Computed values

crystal, symmetry, case, theory, remark, formation energy [eV per atom]
NbRhCoCu, F-43m, -, MACE-MPA-0 (machine-learned potential), -, -0.16
ScInC3N6, Cm, -, PET-OMat-S (machine-learned potential), -, -0.33
tetragonal CCoSc, "P42/mmc, no. 131", FM, LDA, doubtful: it includes the strain energy of another functional's geometry, -0.40
orthorhombic Ga3Li, "Cmmm, no. 65", -, RPA@r²SCAN, doubtful: it includes the strain energy of another functional's geometry, -0.11